When a surface Zn atom (bonded to 3 O, and to Cl of the adsorbate; 0.8 Å below the adsorbate-free surface's top heavy atom; one of 2 alike) beside reacted Cl2 (split into Cl (on Zn) and Cl (on O and Zn)) on bare amorphous InGaZnO4 (coverage 0.86 per nm²) is calculated with r2SCAN on r2SCAN+rVV10 geometries (remark: one small patch, and a learned potential made the glass; other products may be lower), the Bader charge of Zn (ground state) is 1.29 e, the Bader charge of Zn (with the core hole, counting its charge) is 1.88 e and the range of the initial-state Zn 2p3/2 shifts over the like atoms (highest less lowest) is 0.16 eV.
We ran r2SCAN ΔSCF on r2SCAN+rVV10 geometries on an O atom (bonded to O, and to Si of the surface; one of 2 alike) of intact adsorbed O2 on pristine CoSi<sub>2</sub>(111) terminated by a complete Si–Co–Si triple layer (coverage 0.91 per nm²) (remark: not checked against measurements; at best metastable, as a reacted form is lower; a bond of the surface opens) and found that its core-level O 1s binding-energy shift (relative to O bonded to 2 H in gaseous H2O, after adding the adsorbate-free surface's work function) is -3.83 eV, its initial-state part of the O 1s shift (relative to O bonded to 2 H in gaseous H2O, after adding the adsorbate-free surface's work function) is 1.76 eV and its final-state (screening) part of the O 1s shift (relative to O bonded to 2 H in gaseous H2O, after adding the adsorbate-free surface's work function) is -5.59 eV.
We ran r2SCAN+rVV10 on the short-circuited CoSi<sub>2</sub>/o-Hf<sub>0.5</sub>Zr<sub>0.5</sub>O<sub>2</sub>/CoSi<sub>2</sub> heterostructure (polar Pca2_1 phase, Co-terminated electrodes, all layers (001)-oriented) (8 cation planes thick, ordered alloy, fluorite-type CoSi2 strained to fit the film, abrupt single-domain model, polarization counted from cubic fluorite, planes counted from the interface that the polarization points away from) (remark: not checked against measurements; the electrode is strained by up to 5.1%) and found that its density of states at the Fermi level in cation plane 7 is 0.0040 per eV per cation and its density of states at the Fermi level in cation plane 8 is 0.059 per eV per cation.
We ran RPBE//r2SCAN+rVV10 on the reaction Cl* → Cl(g) (desorption of a radical) at a surface As adatom on otherwise clean GaAs(111)B-2×2 (a neighbouring As bears nothing, 1.66 nm² cell) (remark: not checked against measurements) and found that its desorption energy is 1.38 eV.
When the decomposition of surface-bound CH<sub>2</sub>C(O)CHC(CH)O to surface-bound CH<sub>2</sub>C(O)CHC(C)O and hydrogen adatom on Rh(211) is calculated with harmonic transition-state theory on optB88-vdW//rev-vdW-DF2 (remark: the same calculation in rev-vdW-DF2 missed its lab check on barriers), the log10 of the forward rate constant in s⁻¹ (200 °C) is 7.2, the log10 of the forward rate constant in s⁻¹ (300 °C) is 8.3, the log10 of the forward rate constant in s⁻¹ (400 °C) is 9.1 and the log10 of the backward rate constant in s⁻¹ (300 °C, per site at unit coverages) is 5.3.
We ran r2SCAN+rVV10 on Hf(MeCp)2Me(OMe) adsorbed on TiN(111), with a full layer of O in the places of the next N (coverage 0.68 per nm², intact) (remark: not checked against measurements; an idealized termination; a bond of the surface opens) and found that its adsorption energy (negative if bound) is -1.74 eV.
We ran r2SCAN+rVV10 on a 5-layer stack of WSe2 in AbA CaC BcB CaC AbA stacking (sites lettered from the bottom, anions in capitals) (remark: not checked against measurements) and found that its conduction band minimum relative to the vacuum above (at 0.56 of the way from Γ to K) is -3.874 eV, its share of the conduction band minimum on layer 1 from the bottom is 6 %, its share of the conduction band minimum on layer 2 from the bottom is 23 %, its share of the conduction band minimum on layer 3 from the bottom is 42 %, its share of the conduction band minimum on layer 4 from the bottom is 23 % and its share of the conduction band minimum on layer 5 from the bottom is 6 %.
We ran r2SCAN+rVV10 on atomic O adsorbed on GaN(0001) where three quarters of the top Ga atoms bear NH<sub>2</sub> and one quarter bear NH<sub>3</sub> (coverage 0.95 per nm²) (remark: the slab has an unscreened polarization field) and found that its deformation energy of the surface is 0.63 eV, its interaction energy of the deformed adsorbate and surface is -3.46 eV, its nonlocal dispersion term of the adsorption energy is -0.09 eV, its zero-point energy change on adsorption is 0.09 eV and its highest harmonic wavenumber of the adsorbate is 1043 cm-1.
When the aqueous conversion of [Zn(SO4)(H2O)5] (octahedral, singlet, ligand bound by 1 sulfuryl O) to [Zn(SO4)(H2O)4] (trigonal bipyramidal, singlet, ligand bound by 1 sulfuryl O) (balanced by liquid water; ligand, in any protonation state: sulfate) is calculated with r2SCAN-D4/SMD//B3LYP-D4 with no outer waters (remark: not checked against measurements), the standard Gibbs energy change at 25 °C is 10.9 kJ/mol.
We ran r2SCAN meta-GGA on wurtzite AlN with O on 6.25% of the anion sites and compensating vacancies on 2.08% of the cation sites ((0001) film at +3% biaxial strain, Al47N45O3 cell) (remark: not checked against measurements) and found that its lattice constant a is 3.201 Å and its lattice constant c is 4.876 Å.
We ran RPBE ΔSCF on r2SCAN+rVV10 geometries on a Si atom (in Cl2Si; bonded to 2 Cl, and to 3 Co of the surface) of reacted SiHCl3 (split into Cl2Si (on Co), H (on Co) and Cl (on Co)) on adsorbate-free Co(0001) (coverage 1.19 per nm²) (remark: not checked against measurements; other products may be lower) and found that its core-level Si 2p3/2 binding-energy shift (relative to Si bonded to H and 3 Cl in gaseous SiHCl3, after adding the adsorbate-free surface's work function) is -4.18 eV.
When gaseous AlH(OH)2 (name: hydridodihydroxoaluminium) is calculated with PBE0-D3(BJ)//ωB97X-D3(BJ) (remark: not checked against measurements; a structure keeps a stray imaginary mode), the adiabatic ionization energy is 10.51 eV.
When bis(ethylcyclopentadienyl)ruthenium adsorbed on a full inhibitor layer of ethanol (bound by EtOH + OH* → C2H5O* + H2O; 5.4 per nm²), less one molecule per cell, on amorphous Al<sub>2</sub>O<sub>3</sub> surface bearing 7.2 OH groups per nm² (1.11 nm² cell) is calculated with transition-state theory on optB88-vdW//r2SCAN+rVV10 (remark: not checked against measurements; one patch of a glass that a learned potential made; the slab has a lower form; with estimated vibrations), the Arrhenius activation energy of molecular desorption (250 °C) is 1.02 eV, the log10 of the rate constant of molecular desorption in s⁻¹ (150 °C) is 6.0, the log10 of the rate constant of molecular desorption in s⁻¹ (250 °C) is 8.4 and the log10 of the rate constant of molecular desorption in s⁻¹ (350 °C) is 10.0.
We ran scalar-relativistic r2SCAN on an isolated system of one neutral nitrogen atom and one neutral hafnium atom (lowest electronic state found) and found that its highest occupied orbital energy (0.2 Å apart) is -5.75 eV, its highest occupied orbital energy (0.25 Å apart) is -5.96 eV, its highest occupied orbital energy (0.3 Å apart) is -5.05 eV, its highest occupied orbital energy (0.35 Å apart) is -3.81 eV, its highest occupied orbital energy (0.4 Å apart) is -2.84 eV and its highest occupied orbital energy (0.45 Å apart) is -3.60 eV.
We ran r2SCAN meta-GGA on an In atom (bonded to 6 O; 3.48 Å from the defect) at an O vacancy (charge 0; the missing O was bonded to 1 In and 3 Zn; nearest metals Zn at 1.4 Å, Zn at 1.8 Å, Zn at 1.9 Å, In at 2.3 Å and Zn at 3.0 Å) in amorphous In-Zn oxide (In:Zn = 1:1) (remark: such values missed their lab check, which had only other elements; a learned potential made the glass; the sign means little, as η is near 1) and found that its quadrupole coupling C_Q of ¹¹⁵In is 246 MHz and its field-gradient asymmetry η is 0.95.
When Ru(EtCp)2 adsorbed on Ru(0001) precovered with 7.5 NH per nm² (1.59 nm² cell) is calculated with RPBE//rev-vdW-DF2 (remark: the same calculation in rev-vdW-DF2 missed its lab check on clean surfaces; it binds differently on the clean surface), the change in adsorption energy from the clean surface (positive if weaker) is -0.15 eV.
When the gas-phase dissociative electron attachment e⁻ + SnCl3(OPh) → SnCl3 + OPh⁻ is calculated with r2SCAN-D4//ωB97X-D3(BJ) (remark: not checked against measurements), the thermochemical threshold energy at 0 K is -0.06 eV.
When Sn migration by the vacancy mechanism in monoclinic HfO2 (space group P21/c) (path: the lowest for long-range travel along one line, on Hf's site, paired with a vacancy of Hf, charge -4) is calculated with HSE06 hybrid DFT (remark: a rival form or path lies close; not checked against measurements), the migration volume (positive if pressure raises the barrier) is -1.2 Å³, the slope of the migration barrier with tensile biaxial strain in the (001) plane is -261 meV/% and the slope of the migration barrier with tensile strain under uniaxial stress along [100] is -114 meV/%.
We ran HSE06 on r2SCAN+rVV10 geometries on O-deficient, Mg-doped monoclinic HfO<sub>2</sub> (P21/c), 3.12% of cation sites holding Mg and 1.56% of O sites empty for charge neutrality (stress-free, one quasi-random Hf31MgO63 cell) (remark: not checked against measurements) and found that its energy relative to the polar Pca21 phase is -70.3 meV per formula unit.
We ran HSE06 on r2SCAN geometries on an O atom (bonded to 3 In; 2.60 Å from the defect) at an O vacancy holding two H (charge 0; as two H on metals; the missing O was bonded to 3 In; nearest metals In at 2.0 Å, In at 2.2 Å, In at 2.3 Å, Ga at 3.0 Å and Zn at 3.1 Å) in amorphous In-Ga-Zn oxide (In:Ga:Zn = 4:2:3) (remark: such values missed their lab check; a learned potential made the glass) and found that its quadrupole coupling C_Q of ¹⁷O is 5.71 MHz.
We ran r2SCAN meta-GGA on monoclinic (P21/c) Hf0.5Zr0.5O2 with Gd on 12.5% of the cation sites and Ta on 12.5% of the cation sites (stress-free, one quasi-random Hf12Zr12Gd4Ta4O64 cell) (remark: not checked against measurements) and found that its energy relative to the polar Pca21 phase is -31.4 meV per formula unit.
When the etch step *WO2 + *F → WO2F(g) (the W is an adatom, and takes F from the terrace) on W(110) with 3.5×10¹⁴ F/cm² on its terrace (1.13 nm² cell) is calculated with r2SCAN+rVV10 (remark: not checked against measurements), the reaction energy (to the adsorbed products, before desorption) is -0.17 eV.
When a P–F defect pair (P<sub>Si</sub>–F<sub>i</sub>) in zinc-blende GeSi (an ordered alloy, charge 0, atom: P with 4 Ge at 2.37 to 2.45 Å and 1 F at 2.57 Å, part of the defect) is calculated with r2SCAN ΔSCF (remark: such values missed their lab check, which had only other elements; one k-point can split like atoms by about 0.3 eV), the core-level P 2p binding-energy shift (relative to P on Ge's site at charge +1) is -0.66 eV, the initial-state part of the P 2p shift (relative to P on Ge's site at charge +1) is -0.46 eV and the final-state (screening) part of the P 2p shift (relative to P on Ge's site at charge +1) is -0.20 eV.
We ran DFT-LDA on wurtzite GaN with Be on 8.33% of the cation sites and Ge on 8.33% of the cation sites (stress-free, one quasi-random Ga40Be4Ge4N48 cell) (remark: not checked against measurements) and found that its electromechanical coupling kt² is 1.3 %.